Calculated properties

crystal, system, method, remark, result
tetragonal GeO2, "Si at the Ge position paired with an O monovacancy, lowest-energy configuration for each charge state", HSE, not checked against measurements, "charge-state transition level (2+/0) referenced to the VBM 2.71 eV; dε(+2/0)/dP, referenced to the VBM -2 meV/GPa; pressure coefficient of E_C − ε(+2/0) 54 meV/GPa"
hexagonal La2O3, "Cr at the La position, net spin moment: 2 μB for charge +1, 3 μB for charge 0", DD-r²SCAN, such values missed their lab check, "spectral width of the emission at T = 0 K (e⁻ capture, initial q = +1) 0.63 eV"